Simulation summary

formula; symmetry; case; theory; remark; result
Langmuir–Hinshelwood reaction of Ta(NH2)Br2* with H* yielding Ta(NH2)Br* and HBr* on N-terminated epsilon-TaN(10-11); -; -; harmonic transition-state theory on r2SCAN+rVV10//rev-vdW-DF2; "the same calculation in rev-vdW-DF2 missed its lab check on barriers; no saddle, and the path may rise further"; "log10 of the forward rate constant in s⁻¹ (200 °C, per site at unit coverages) -22.0; log10 of the forward rate constant in s⁻¹ (300 °C, per site at unit coverages) -15.7; log10 of the forward rate constant in s⁻¹ (400 °C, per site at unit coverages) -11.3; log10 of the backward rate constant in s⁻¹ (300 °C, per site at unit coverages) 3.7"
amorphous SiO2 with 4.1 OH per nm²; -; "reaction O-[C5H13O2Si]* + Ru(EtCp)2 → O-Ru(EtCp)* + [C5H13O2Si]EtCp (Ru(EtCp)2 = bis(ethylcyclopentadienyl)ruthenium) at a full inhibitor layer of trimethoxy(propyl)silane (bound by Si(nPr)(OMe)3 + H* → SiC5H13O2* + CH4O; 2.8 per nm²), less one molecule per cell,, 1.45 nm² cell"; HSE06-D3(BJ)//r2SCAN+rVV10; "not checked against measurements; from a constrained structure, not a true saddle; one patch of a glass that a learned potential made; the slab has a lower form"; "transition-state energy (relative to the separated reactants) 4.55 eV; activation barrier (from the adsorbed state) 5.39 eV"
bare Ru(0001); -; "O atom (in CO; bonded to C) of the adsorbed product of the step Ru(dmbd)(CO)3 → Ru(dmbd)(CO)2* + CO* (dmbd = 2,3-dimethylbutadiene), coverage 0.99 per nm²"; r2SCAN ΔSCF on r2SCAN+rVV10 geometries; "its lab check passed, but had no case like this; the product may have lower forms"; core-level O 1s binding energy (from the Fermi level, calibrated to one measured line) 530.29 eV
gas-phase reaction V(OMe)4 + NH3 → V(NH2)(OMe)3 + MeOH; -; -; r2SCAN-D4//PBE0-D3(BJ); "not checked against measurements; the saddle lies below the separated products; the barrier from the reactants' complex may be much higher"; activation enthalpy at 298 K (one step, from separated reactants) 45.1 kJ/mol
beta-Si3N4; P63/m; interstitial Fe, net spin 3 μB at charge +1 and 2 μB at charge 0; r²SCAN; such values missed their lab check; "relaxation energy (charge +1, from the geometry of charge 0) 0.51 eV; Huang Rhys factor (charge +1, from the geometry of charge 0) 5.8; effective phonon energy (charge +1, along the +1/0 configuration coordinate) 73 meV; relaxation energy (charge 0, from the geometry of charge +1) 0.48 eV; Huang Rhys factor (charge 0, from the geometry of charge +1) 5.6; effective phonon energy (charge 0, along the +1/0 configuration coordinate) 69 meV"
SiGe (F-43m) with Al on 3.12% of the Si sites (7.3×10²⁰ cm⁻³); -; ordered alloy, periodic array of neutral dopants, at the undoped r2SCAN lattice, no spin-orbit coupling; TASK on r2SCAN geometries; the same calculation in HSE06 missed its lab check; "theoretical change in the band gap (undoped host with as many holes in jellium) 0.018 eV; optical effective mass (undoped host with as many holes in jellium) 0.294 m_e; unscreened plasma energy (undoped host with as many holes in jellium) 1.85 eV"
reaction CoCp2(g) + 13/4 Al(C2H5)3(g) → CoAl(s) + 9/4 Al(C2H5)2Cp(g) + 11/8 C2H4(g) + 13/4 C2H6(g); -; -; ωB97M-V with measured sublimation enthalpies and rev-vdW-DF2's formation energy of the solid; this method missed its lab check; reaction enthalpy at 298 K -3.31 eV
Cu; Fm-3m, cubic; substitutional Sc solute on the Cu site at a coherent (111) twin boundary; r²SCAN; not checked against measurements; "segregation energy (on the site nearest the fault plane, negative if bound) -0.013 eV; segregation energy (on the lowest site near the fault, negative if bound) -0.021 eV"
the gas-phase reaction CH3CH2SH + cyclo[CH2SiH2CH2SiH2] → CH3CH2SSiH2CH2SiH2CH3; -; "second reactant: a molecular model of a carbosilane ring of two Si; surface modeled: a low-k organosilicate"; ωB97M-V//ωB97X-D3(BJ); not checked against measurements; "reaction enthalpy at 298 K -136.2 kJ/mol; Gibbs energy of reaction at 100 °C and 1 bar -77.4 kJ/mol; Gibbs energy of reaction at 200 °C and 1 bar -60.7 kJ/mol; Gibbs energy of reaction at 300 °C and 1 bar -43.9 kJ/mol; Gibbs energy of reaction at 400 °C and 1 bar -27.0 kJ/mol"
clean Pt(111) surface; -; acetylacetone (enol) adsorbed, 1.07 nm² surface unit cell, gas-phase pressure of 10 Pa; transition-state theory on rev-vdW-DF2//r2SCAN+rVV10; "this method missed its lab check on desorption; its electronic state is in doubt"; log10 of the equilibrium fractional coverage by the intact molecule, ignoring reactions (250 °C) -4.9
one Ru atom on defect-free freestanding single-layer 1H-WS2; -; adsorbed state, relaxed; r2SCAN+rVV10; -; "Bader charge of Ru 0.38 e; Hirshfeld moment of Ru 1.39 μB; net spin moment 2 μB; shortest Ru-S distance 2.25 Å; shortest Ru-W distance 2.71 Å"
isolated neutral Ar–Lu atom pair; -; lowest state found, V(r)/(Z_1Z_2e²/4πε_0r); scalar-relativistic r2SCAN; not checked against measurements; "screening function (1.3 Å apart) 0.00301; screening function (1.4 Å apart) 0.00225; screening function (1.5 Å apart) 0.00168; screening function (1.6 Å apart) 0.00125; screening function (1.8 Å apart) 0.000679; screening function (2 Å apart) 0.000368"
ordered Hf0.5Zr0.5O2; Pc, monoclinic; complex of Hf-site Si and Zr-site Al (SiHf–AlZr), defect with net charge -1 in the polar orthorhombic polymorph, (001) planes occupied alternately by hafnium and zirconium; r²SCAN; such values missed their lab check; "initial-state O 1s binding-energy shift from the perfect crystal (one atom 1.4 Å from the defect's centre) -0.74 eV; initial-state O 1s binding-energy shift from the perfect crystal (one atom 1.6 Å from the defect's centre) -0.35 eV; initial-state O 1s binding-energy shift from the perfect crystal (one atom 2.2 Å from the defect's centre) 0.08 eV; initial-state O 1s binding-energy shift from the perfect crystal (one atom 2.4 Å from the defect's centre) -0.34 eV; initial-state O 1s binding-energy shift from the perfect crystal (one atom 2.5 Å from the defect's centre) 0.00 eV; initial-state O 1s binding-energy shift from the perfect crystal (one atom 2.6 Å from the defect's centre) -0.58 eV"
gaseous MoCl2(OH)⁻; -; anion of: dichloro(hydroxo)molybdenum; ωB97M-V//ωB97X-D3(BJ); -; ground-state spin multiplicity 5
(2×1)-reconstructed Si0.5Ge0.5(100) surface with every dimer atom capped by a single H; -; recoil ejection of GeH from the surface, kick along the outward normal to the group GeH as a whole, which has 1 Ge-Ge and 2 Ge-Si bonds to the surface and whose Ge lies 1.46 Å below the highest atom, 1.22 nm² cell at 0 K, one trajectory after a recoil of 9.53 eV; r2SCAN molecular dynamics; -; "greatest force pulling the GeH back 4.24 eV/Å; rise of the GeH at the greatest force 1.19 Å; angle of its flight from the normal (as the GeH comes clear) 48 degrees; kinetic energy of its lateral motion (as the GeH comes clear) 0.77 eV; kinetic energy of its rotation and vibration (as the GeH comes clear) 0.41 eV; kinetic energy of the slab (as the GeH comes clear) 0.74 eV"
Bi_Ga in free-standing monolayer GaSe; -; -; r2SCAN+rVV10 + spin-orbit coupling; such values missed their lab check; "transition level above valence band (+2/+1) -0.27 eV; transition level below conduction band (+2/+1) 2.84 eV; transition level relative to the vacuum level (+2/+1) -6.33 eV; transition level above valence band (+1/0) 0.43 eV; transition level below conduction band (+1/0) 2.14 eV; transition level relative to the vacuum level (+1/0) -5.63 eV"
the gas-phase dissociative ionization e⁻ + SiCl2(OMe2) → SiCl(OMe2)⁺ + Cl + 2 e⁻; -; -; CCSD(T)//ωB97X-D3(BJ); not checked against measurements; thermochemical threshold energy at 0 K 10.23 eV
amorphous InGaZnO4 generated with a cooling rate of 270 K/ps; -; "O atom (bonded to 2 In, 1 Ga and 1 Zn; 3.34 Å from the defect) at an O vacancy (charge 0; the missing O was bonded to 3 In and 1 Ga; nearest metals In at 1.5 Å, In at 2.1 Å, In at 2.4 Å, Ga at 2.8 Å and In at 3.7 Å)"; r²SCAN; "not checked against measurements; a learned potential made the glass; with the core hole its sign may differ"; "initial-state O 1s binding-energy shift (relative to its element's mean in the defect-free film) 1.02 eV; initial-state O 1s binding-energy shift (relative to the same atom without the defect) 0.10 eV"
Ir atom inserted into amorphous Si3N4; -; net charge +1, mean of the cells; DD-PBE0 on r2SCAN geometries; "not checked against measurements; a learned potential made the glass; the guest binds to a flaw of the glass in some cells; a lower path may be missing"; barrier to migrate 10 Å from its lowest site 3.96 eV
the reaction SiI2OH* → SiIOH* + I* on Si-terminated Mo3Si(110); -; -; RPBE//rev-vdW-DF2; not checked against measurements; reaction energy (each species adsorbed separately) 0.05 eV
shorted thin-film capacitor of wurtzite-structured Al0.75Sc0.25N(0001) with Ta-terminated TaC(111) as top and bottom electrodes; -; 8 cation layers, ordered alloy whose minority cations form zigzag chains, rocksalt TaC pseudomorphic to the film, single ferroelectric domain, abrupt junctions; TASK on r2SCAN+rVV10 geometries; the same calculation in HSE06 missed its lab check; "electron barrier (interface that the polarization points away from) 1.95 eV; electron barrier (interface that the polarization points toward) 0.96 eV; hole barrier (interface that the polarization points away from) 2.69 eV; hole barrier (interface that the polarization points toward) 3.68 eV"
gas-phase ion-pair formation e⁻ + Al(vinyl)Cl → Al(vinyl)⁺ + Cl⁻ + e⁻; -; -; PBE0-D3(BJ)//ωB97X-D3(BJ); not checked against measurements; thermochemical threshold energy at 0 K 7.86 eV
RuAl; Pm-3m, cubic; suspended (110)-oriented film, 1.9 nm in thickness,, 9-atomic-layer slab, ordered N adsorption on the top side at a coverage of 7.9 × 10¹⁴ atoms/cm²; r²SCAN; "not checked against measurements; for the clean film: magnetic here, unlike the bulk, perhaps spuriously"; adsorption energy per N atom (against ½ N2, negative if bound, without zero-point energy) -0.16 eV
IrAl; Pm-3m, cubic; suspended (111)-oriented film, 3.03 nm in thickness,, 35 atomic layers, symmetric Al termination; RPBE on rescaled r2SCAN geometries; this method missed its lab check on elements' work functions; work function 4.61 eV
non-crystalline In–Ga–Zn oxide with [In]:[Ga]:[Zn] = 4:2:3; -; "Ga atom (bonded to 5 O; 3.78 Å from the defect) at an O vacancy holding one H (charge +1; as H on metal; the missing O was bonded to 3 In and 1 Zn; nearest metals In at 2.1 Å, In at 2.3 Å, Zn at 2.3 Å, In at 2.4 Å and Zn at 3.2 Å)"; r²SCAN; "not checked against measurements; a learned potential made the glass; without the cell's charged background, about 0.2 eV higher per unit of positive charge; with the core hole its sign may differ"; "initial-state Ga 1s binding-energy shift (relative to its element's mean in the defect-free film) -0.10 eV; initial-state Ga 1s binding-energy shift (relative to the same atom without the defect) 0.10 eV"
(2×1)-reconstructed Ge(100) surface with each dimer atom capped by a single H; -; "etch step (*Ge)GeF3 + H2O(g) → *GeH + GeF3(OH)(g) (H2O breaking the last Ge-Ge back bond; once the site has reacted with 2 HF), 1.28 nm² slab model"; transition-state theory on r2SCAN+rVV10; this method missed its lab check on barriers; "log10 of the rate of crossing the barrier in s⁻¹ (from the gas at 1 Torr, per free site, 25 °C) -26.3; log10 of the rate of crossing the barrier in s⁻¹ (from the gas at 1 Torr, per free site, 250 °C) -14.1; log10 of the rate of crossing the barrier in s⁻¹ (from the gas at 1 Torr, per free site, 600 °C) -7.5; log10 of the rate constant of crossing the barrier in s⁻¹ (from the adsorbed state, 25 °C) -22.1; log10 of the rate constant of crossing the barrier in s⁻¹ (from the adsorbed state, 250 °C) -7.8; log10 of the rate constant of crossing the barrier in s⁻¹ (from the adsorbed state, 600 °C) -0.1"
gaseous SiEt2Cl2; -; name: dichlorodiethylsilane; B2GP-PLYP-D3(BJ)//ωB97X-D3(BJ); "not checked against measurements; the ion is at best metastable"; anion vertical detachment energy 2.12 eV
slab model of the tetragonal HfO2 (001) surface (P42/nmc, free-standing, 6 cation layers); -; uncapped and unpassivated, modeled in a 2×1 cell, hkl referred to a 3.6 × 3.6 × 5.2 Å unit cell; HSE06 on r2SCAN+rVV10 geometries; "not checked against measurements; it may have no barrier to the lower form; only metastable"; "surface energy (mean of both faces) 1.3 J/m²; energy relative to the bulk monoclinic (P21/c) phase 502.7 meV per cation; magnitude of the difference between its faces' vacuum levels 0.00 eV"
RuTi; Pm-3m; Mo on Ru's site; RPBE on r2SCAN geometries; not checked against measurements; solution energy (against bulk Mo and bulk Ru) 0.94 eV
isolated neutral Pd–Sb atom pair; -; lowest state found, V(r)/(Z_1Z_2e²/4πε_0r); scalar-relativistic r2SCAN; not checked against measurements; "screening function (1.4 Å apart) 0.00181; screening function (1.5 Å apart) 0.00120; screening function (1.6 Å apart) 0.000771; screening function (1.8 Å apart) 0.000248; screening function (2 Å apart) -1.47e-06; screening function (2.2 Å apart) -0.000107"
rutile TiO2 with 1 Ti replaced by Sc and 1 O by Cl in a supercell of 8 formula units; -; lowest-energy configuration in the search, zero-stress geometry, symmetry Cm, a ≤ b along the parent rutile axes; LDA; "not checked against measurements; undoped rutile TiO2 comes out much too soft; includes local shifts around the defects"; "mean polar displacement of Ti along a 0.076 Å; mean polar displacement of Ti along b 0.046 Å; mean polar displacement of Ti along c 0.000 Å"
gas-phase dissociation Mn(EtCp)⁻ → Mn + EtCp⁻; -; -; ωB97M-V//ωB97X-D3(BJ); "not checked against measurements; unsure, as CCSD(T) disagrees"; dissociation energy at 0 K 1.21 eV